[ωB97M-V//ωB97X-D3(BJ)] gas-phase dissociative ionization e⁻ + GeH2(NMe2) → GeH2 + NMe2⁺ + 2 e⁻ (remark: not checked against measurements; a ground state's spin is unsure; the ion is taken intact, though it has a lower isomer): thermochemical onset at 0 K = 10.83 eV
[CCSD(T)//ωB97X-D3(BJ)] gas-phase dissociative electron attachment e⁻ + MoCpBr → MoCp⁻ + Br (remark: not checked against measurements): thermochemical onset at 0 K = 3.67 eV